Computed values

Calculations on the gas-phase abstraction CuCl + SiCl3 → Cu + SiCl4 with CCSD(T)//ωB97X-D3(BJ) (remark: the same calculation in ωB97M-V missed its lab check on transition metals' reaction enthalpies) yield a H(products) − H(reactants) at 298 K of -89.2 kJ mol⁻¹.

Calculations on the gas-phase insertion Nb(CH3)3Cl2 + SiH2 → Nb(SiH2CH3)(CH3)2Cl2 with CCSD(T)//ωB97X-D3(BJ) (remark: the same calculation in ωB97M-V missed its lab check on transition metals' reaction enthalpies) yield a H(products) − H(reactants) at 298 K of -240.5 kJ mol⁻¹.

Calculations on the gas-phase reaction MoO2Br2 → MoOBr2 + O with ωB97M(2)//PBE0-D3(BJ) (remark: not checked against measurements) yield a 298 K enthalpy of reaction of 607.1 kJ mol⁻¹.

Calculations on the gas-phase reaction MoO2Br2 + B(OH)(OSiH3)2 → MoO2(OB(OSiH3)2)Br + HBr (second reactant: a molecular model of boron's hydroxyl; surface modeled: silica) with PW6B95-D3(BJ)//ωB97X-D3(BJ) (remark: not checked against measurements) yield a H(products) − H(reactants) at 298 K of 25.2 kJ mol⁻¹.

Calculations on the gas-phase reaction MoO2(acac)2 → MoO2(acac) + acac (acac: acetylacetonate) with optB88-vdW//PBE0-D3(BJ) (remark: not checked against measurements) yield a 298 K enthalpy of reaction of 331.1 kJ mol⁻¹.

Calculations on the oxidative addition reaction Ru(CH₂CHCH₂)₂ + H₂ → RuH₂(CH₂CHCH₂)₂ in the gas phase with PBE0-D3(BJ)//ωB97X-D3(BJ) (remark: the same calculation in ωB97M-V missed its lab check on transition metals' reaction enthalpies) yield a H(products) − H(reactants) at 298 K of -99.1 kJ mol⁻¹.

Calculations on the gas-phase reaction CH3CH2I → C2H4 + HI with PBE0-D3(BJ) (remark: not checked against measurements) yield a 298 K enthalpy of reaction of 104.6 kJ mol⁻¹ and a ΔS_reaction (T = 298 K, P = 1 bar) of 131 J/(mol K).

With PBE0-D3(BJ), we obtain for the gas-phase reaction SiMeCl3 + HF → SiFCl3 + CH4 a molar enthalpy of reaction, Δ_rH_m, at 298 K of -110.2 kJ mol⁻¹ and an entropy of reaction, ΔS_rxn (T = 298 K, P = 1 bar) of -5 J/(mol K).

With rev-vdW-DF2//PBE0-D3(BJ), we obtain for the gas-phase reaction cyclo[C(CH2CH3)CH2CH2CH2CH] → cyclo[C(CH2CH3)CHCH2CHCH] + H2 (remark: not checked against measurements) a 298 K enthalpy of reaction of 87.4 kJ mol⁻¹.

With PBE0-D3(BJ)//ωB97X-D3(BJ), we obtain for the protonolysis channel of the gas-phase TiCl₄ + CH₃CH(CH₃)OH reaction leading to Ti(CH₃CH(CH₃)O)Cl₃ + HCl (remark: the same calculation in ωB97M-V missed its lab check on transition metals' reaction enthalpies) a H(products) − H(reactants) at 298 K of -23.7 kJ mol⁻¹.

With RPBE//PBE0-D3(BJ), we obtain for the gas-phase reaction AlH2(acac) → AlH2 + acac (acac: acetylacetonate) (remark: not checked against measurements) a 298 K enthalpy of reaction of 501.9 kJ mol⁻¹.

Calculations on the metathesis reaction BBr₃ + Si₂H₆ → BHBr₂ + SiH₃SiH₂Br in the gas phase with PW6B95-D3(BJ)//ωB97X-D3(BJ) (remark: not checked against measurements) yield a H(products) − H(reactants) at 298 K of -22.7 kJ mol⁻¹.

With r2SCAN+rVV10//PBE0-D3(BJ), we obtain for the gas-phase reaction Zn(C2H5)Br → ZnBr + C2H5 (remark: not checked against measurements) a 298 K enthalpy of reaction of 263.1 kJ mol⁻¹.

Calculations on gas-phase abstraction from WCl₆ by SiCl₃ to form WCl₅ and SiCl₄ with PBE0-D3(BJ)//ωB97X-D3(BJ) (remark: the same calculation in ωB97M-V missed its lab check on transition metals' reaction enthalpies; strong spin-orbit coupling is left out) yield a H(products) − H(reactants) at 298 K of -227.2 kJ mol⁻¹.

With CCSD(T)//PBE0-D3(BJ), we obtain for the gas-phase reaction cyclo[C(CHCH3)CHCHCHCH] → cyclo[C(CHCH2)CHCHCHCH] + H a 298 K enthalpy of reaction of 336.2 kJ mol⁻¹.

With ωB97M-V//ωB97X-D3(BJ), we obtain for the metathesis reaction AlF₃ + BH₃ → AlHF₂ + BH₂F in the gas phase (remark: not checked against measurements) a H(products) − H(reactants) at 298 K of 13.1 kJ mol⁻¹, a ΔrG(100 °C, 1 bar) of 5.2 kJ mol⁻¹, a ΔrG(200 °C, 1 bar) of 3.2 kJ mol⁻¹, a ΔrG(300 °C, 1 bar) of 1.3 kJ mol⁻¹ and a ΔrG(400 °C, 1 bar) of -0.6 kJ mol⁻¹.